Simulation summary

At the DFT (PBEsol) level, TaNbMo<sub>2</sub>C<sub>4</sub> (Cm) shows a density of states N(E) averaged over approximately E<sub>F</sub> ± 0.4 eV of 0.528 states/eV per atom and a mixing energy relative to Ta<sub>3</sub>NbC<sub>4</sub> and NbMo<sub>3</sub>C<sub>4</sub> in the Fmm2 structure of -0.933 meV per atom.
According to DFT (PBEsol), an Ir substitutional on Co in RhCo<sub>3</sub> (P6<sub>3</sub>/mmc) (1 in every 18 substituted) has a density of states N(E) averaged over approximately E<sub>F</sub> ± 0.4 eV of 1.214 states/eV per atom, a spin polarisation of the electronic states near the Fermi level of -7.66 %, a net magnetic moment of the simulation cell (spin only) of 30.81 μB and a largest on-site spin moment of 1.724 μB.
At the BLYP level, a neutral Bi self-interstitial in Cu<sub>6</sub>BiO<sub>8</sub> (Fm-3m) (30-atom supercell) shows a density of states N(E) averaged over approximately E<sub>F</sub> ± 0.4 eV of 0.679 states/eV per atom.
According to r2SCAN meta-GGA, La<sub>4</sub>PtSeS<sub>2</sub> (P2/m) has a density of states N(E) averaged over approximately E<sub>F</sub> ± 0.4 eV of 0.649 states/eV per atom.